We ran PBEsol on ordered In₀.₇₅Ga₀.₂₅Se (Cmcm) and found that its ΔEf is -0.44 eV/atom. We ran r2SCAN+D3(BJ)-ATM on TiS₂Br₂ (C2/m) and found that its ΔEf is -1.27 eV/atom. When SrAg₂GaGe (I4mm) is calculated with r2SCAN-L, the ΔEf is -0.33 eV/atom. When rock-salt HgO (Fm-3m) is calculated with RPA@r2SCAN, the ΔEf is -0.27 eV/atom. As measured, HgO (red, Pnma) has a formation enthalpy of -90.8 kJ/mol (298.15 K). We ran r2SCAN on Ru4Al9In3 (P2/m) and found that its ΔEf is -0.42 eV/atom. When hafnium indium carbide (R3m) is calculated with LDA (remark: doubtful: it includes the strain energy of another functional's geometry), the ΔEf is -0.76 eV/atom. We ran SevenNet-0 (machine-learned potential) on Y3Lu5O4 (C2) and found that its ΔEf is -1.97 eV/atom. We ran PBEsol on TiNi₄Cu (F4̄3m) and found that its ΔEf is -0.27 eV/atom. We ran PET-OMat-S+D3(BJ) (machine-learned potential) on CdHg2ZnTe4 (P3m1) and found that its ΔEf is -0.21 eV/atom. When AuCuGa2Te3Se (Cm) is calculated with HSE06, the ΔEf is -0.39 eV/atom. We ran HSE06 on Sr2ZnSi (Amm2) and found that its ΔEf is -0.31 eV/atom. When MnVCo₆Ga₄ (C2/m) is calculated with PBEsol, the ΔEf is -0.28 eV/atom. When VMnAl₂ (F4̄3m) is calculated with RPA@PBEsol (remark: doubtful: it includes the strain energy of another functional's geometry), the ΔEf is -0.25 eV/atom. When KNaLiP (R3m) is calculated with PBEsol, the ΔEf is -0.37 eV/atom. When AgCoPd₂As₂ (P4̄m2) is calculated with PET-OMat-S (machine-learned potential), the ΔEf is -0.03 eV/atom. We ran PBEsol on GaAlNP (R3m) and found that its ΔEf is -0.45 eV/atom. When CrRh₃ (Pm3̄m) is calculated with HSE06 (remark: doubtful: it includes the strain energy of another functional's geometry), the ΔEf is -0.17 eV/atom. We ran AM05+SOC on Zr₂VSi₂ (P4/mbm) (remark: doubtful: it includes the strain energy of another functional's geometry) and found that its ΔEf is -0.84 eV/atom. We ran PBEsol on CoNiAs (P6̄2m) and found that its ΔEf is -0.22 eV/atom. We ran N12 on CaIr2SiPb (I4mm) and found that its ΔEf is -0.43 eV/atom. When MgAg₂SiS₄ (I4̄2m) is calculated with LDA, the ΔEf is -0.72 eV/atom. When Al2AsPSe8 (C2) is calculated with r2SCAN+D3(BJ) (remark: doubtful: it relaxed to a cell whose proportions differ from the given one's by over 8%), the ΔEf is -0.42 eV/atom. We ran MS2 on BaBiSe₃ (Imma) (remark: doubtful: it includes the strain energy of another functional's geometry) and found that its ΔEf is -0.91 eV/atom. When AgIn₂AsSe₂ (I4̄m2) is calculated with PBEsol, the ΔEf is -0.30 eV/atom. When Li2BeSi (F-43m) is calculated with PET-OMAD-S (machine-learned potential), the ΔEf is -0.17 eV/atom. When IrNiSi₄ (R3̄m) is calculated with r2SCAN, the ΔEf is -0.44 eV/atom. When ε-bismuth oxide is calculated with r2SCAN+D3(BJ) (remark: doubtful: it includes the strain energy of another functional's geometry), the ΔEf is -1.31 eV/atom. In experiments on Bi2O3 (P21/c), the formation enthalpy is -577 kJ/mol (298 K). When SiF₃ (Fm3̄m) is calculated with PET-MAD-S 1.6 (machine-learned potential), the ΔEf is -2.75 eV/atom. We ran MS-B86bl on TaV₂N₃ (R32) and found that its ΔEf is -1.05 eV/atom. We ran LDA on ordered VNi₂Al₁.₅Ga₁.₅ (I4/mmm) (remark: doubtful: it includes the strain energy of another functional's geometry) and found that its ΔEf is -0.46 eV/atom. We ran rVV10 on AgInSnO₄ (I4̄) and found that its ΔEf is -1.15 eV/atom. We ran rMS-RPBEl on Sr2AlO4 (I4/mmm) and found that its ΔEf is -2.50 eV/atom.